Calculated properties

Formula, Case, Method, Remark, Result
"bare silicon (001) wafer surface, 2×1 reconstructed", "reaction AsH3(g) → AsH2* + H* (dissociative adsorption; AsH2 goes to the Si atom and H to the Sn atom) at the two atoms of one dimer (bare Si and bare Sn), surface cell area 2.36 nm²", r2SCAN+rVV10, -, "d_As-Si (new bond, final state) 2.38 Å; d_H-Sn (new bond, final state) 1.72 Å"
"bare silicon (001) wafer surface, 2×1 reconstructed", "reaction AsH3(g) → AsH2* + H* (dissociative adsorption) at neighbouring atoms of two dimers in one row (bare Si and bare Si), surface cell area 2.36 nm²", r2SCAN+rVV10, "a state with two lone dangling bonds may have a lower, spin-polarized form", "d_As-Si (new bond, final state) 2.38 Å; d_H-Si (new bond, final state) 1.49 Å"
"bare silicon (001) wafer surface, 2×1 reconstructed", "reaction AsH3(g) → AsH2* + H* (dissociative adsorption; AsH2 goes to the Si atom and H to the C atom) at the two atoms of one dimer (bare Si and bare C), surface cell area 2.36 nm²", r2SCAN+rVV10, -, "d_As-Si (new bond, final state) 2.38 Å; d_H-C (new bond, final state) 1.10 Å"
"clean Si0.75Ge0.25(001)-2×1, strained to the lattice of Si (−1.0%)", "reaction AsH3(g) → AsH2* + H* (dissociative adsorption) at the two atoms of one dimer (bare Si and bare Si), 2.36 nm² cell", r2SCAN+rVV10, one random arrangement of the alloy, "d_As-Si (new bond, final state) 2.38 Å; d_H-Si (new bond, final state) 1.49 Å"